PBE+D3(BJ) predicts that a 2D slab of BiSbSeTe2 in C2/m (2L) has a VBM depth below vacuum of 4.9 eV. DFT-PBE gives CsRbTiF6(11-20) in P3m1 (12.1 Å thick) a VBM depth below vacuum of 7.8 eV. PBE+D3 predicts that a 2D slab of CdI2-type magnesium iodide in P-3m1 (3L) has a VBM depth below vacuum of 6.4 eV. rev-vdW-DF2 predicts that a 2D slab of CdTeMoO6 in P-421m (2L) has a VBM depth below vacuum of 8.2 eV. DFT-PBEsol gives a (110) film of CuCl (about 9 Å thick) a VBM depth below vacuum of 5.3 eV. HSE06@PBE gives the (010) surface of Ga2Al2P3As in Cm (7.8 Å film) a VBM depth below vacuum of 6.0 eV. PBE+D3(BJ) gives a sheet of As4S3Se3 in Cm (1 layer) a VBM depth below vacuum of 5.3 eV. WC gives GaAl4P3As2(11-20) in R3m (3.9 Å thick) a VBM depth below vacuum of 5.7 eV. DFT-PBEsol gives KScO2(11-20) in R-3m (4.8 Å thick) a VBM depth below vacuum of 3.6 eV. DFT-PBE predicts that the (11-20) surface of BAlAsSb in R3m (3.9 Å film) has a VBM depth below vacuum of 5.3 eV. DFT-r2SCAN gives a 2D slab of Ga8Se5TeS2 (remark: doubtful) a VBM depth below vacuum of 5.8 eV. DFT-PBEsol gives ordered Hf0.5Ti0.5O2(100) in Pmn21 (5.8 Å thick) a VBM depth below vacuum of 7.6 eV. PBE+D3(BJ) gives a 2D slab of ordered In0.75Ga0.25Te in Pm (3L) (remark: doubtful) a VBM depth below vacuum of 4.9 eV. HSE06@PBE gives PbSbO2Br(100) in I4mm (7.9 Å thick) a VBM depth below vacuum of 6.2 eV. DFT-PBEsol predicts that AgGaSSe(010) in Cc (4.1 Å thick) has a VBM depth below vacuum of 6.1 eV. DFT-PBE predicts that monoclinic aluminum niobate(001) (12.3 Å thick) has a VBM depth below vacuum of 6.9 eV.